First-principles data

With DFT (PBEsol), we obtain for BeZn4S5 (beryllium zinc sulfide) (I-4m2) ((001) biaxial strain, ε_∥ = +2.4%, ε_⊥ = 0) a lowest optical phonon at the zone centre (negative if imaginary) of 71.75 cm⁻¹, a mean electronic relative permittivity of 5.946, a long-wavelength refractive index (mean over directions) of 2.438 and a birefringence (extraordinary less ordinary index) of -0.008. With DFT (PBEsol), we obtain for KCuS (potassium copper sulfide) (Cmcm) a lowest optical phonon at the zone centre (negative if imaginary) of 61.51 cm⁻¹, a mean electronic relative permittivity of 3.837 and a long-wavelength refractive index (mean over directions) of 1.959. With r2SCAN meta-GGA, we obtain for AsGa3In3P5 (P3m1) a lowest optical phonon at the zone centre (negative if imaginary) of 35.46 cm⁻¹, a mean lattice thermal conductivity at 300 K of 19.57 W/(m K), a lattice thermal conductivity across the c axis at 300 K of 22.84 W/(m K) and a mean lattice thermal conductivity at 300 K with a single isotope of each element of 19.80 W/(m K). Calculations on intermetallic AgCu5 (P4/mmm) (uniaxial strain ∥ [110]: -0.75%) with r2SCAN meta-GGA yield a lowest optical phonon at the zone centre (negative if imaginary) of 77.92 cm⁻¹. With DFT (PBEsol), we obtain for delafossite CuGaO2 (R-3m) (uniaxially strained by +1.6% along [0001], zero transverse strain) a lowest optical phonon at the zone centre (negative if imaginary) of 130.9 cm⁻¹, a mean electronic relative permittivity of 5.983, a long-wavelength refractive index (mean over directions) of 2.446 and a birefringence (extraordinary less ordinary index) of -0.274. Calculations on BiF5N2 (Immm) (in the SbN2F5 lattice) with r2SCAN+D3(BJ) yield a lowest optical phonon at the zone centre (negative if imaginary) of 30.38 cm⁻¹. Calculations on ordered Cd0.25Hg0.75Se0.25Te0.75 (R3m) with PET-MAD-S 1.6 (machine-learned potential) yield a lowest optical phonon at the zone centre (negative if imaginary) of 17.13 cm⁻¹, a mean lattice thermal conductivity at 300 K of 0.617 W/(m K), a lattice thermal conductivity across the c axis at 300 K of 0.575 W/(m K), a lattice thermal conductivity along the c axis at 300 K of 0.701 W/(m K) and a mean lattice thermal conductivity at 300 K with a single isotope of each element of 0.618 W/(m K). With DFT (PBEsol), we obtain for BBaS3 (P1) a lowest optical phonon at the zone centre (negative if imaginary) of 52.48 cm⁻¹, a mean electronic relative permittivity of 5.010 and a long-wavelength refractive index (mean over directions) of 2.238.